{"compound": "ScTl", "space_group": "P4/mmm", "method": "r2SCAN meta-GGA", "Sc 3d projected DOS at the Fermi level (states/eV per Sc atom)": 0.88, "Tl 6s projected DOS at the Fermi level (states/eV per Tl atom)": 0.031, "Tl 6p projected DOS at the Fermi level (states/eV per Tl atom)": 0.21}
{"compound": "CrNbTe4", "space_group": "P2/m", "method": "r2SCAN+rVV10", "Cr 3d projected DOS at the Fermi level (states/eV per Cr atom)": 0.20, "Nb 4d projected DOS at the Fermi level (states/eV per Nb atom)": 0.66, "Te 5s projected DOS at the Fermi level (states/eV per Te atom)": 0.003, "Te 5p projected DOS at the Fermi level (states/eV per Te atom)": 0.11}
{"compound": "CoGa", "space_group": "C2/m", "method": "r2SCAN meta-GGA", "Co 3d projected DOS at the Fermi level (states/eV per Co atom)": 0.57, "Ga 4s projected DOS at the Fermi level (states/eV per Ga atom)": 0.023, "Ga 4p projected DOS at the Fermi level (states/eV per Ga atom)": 0.12}
{"compound": "scandium monoxide", "space_group": "Pmmn", "method": "r2SCAN meta-GGA", "Sc 3d projected DOS at the Fermi level (states/eV per Sc atom)": 0.37, "O 2p projected DOS at the Fermi level (states/eV per O atom)": 0.016}